First-principles data

At the PBE0-D3(BJ) level, the gas-phase reaction GaMe3 + H2O → GaMe2(OH) + CH4 (remark: not checked against measurements; the barrier from the reactants' complex may be much higher) shows a ΔH‡ (298 K), one step, relative to separated reactants of 37.8 kJ mol⁻¹ and an entropy change from separated reactants to the transition state of one step (298 K, 1 bar) of -147 J/(mol K).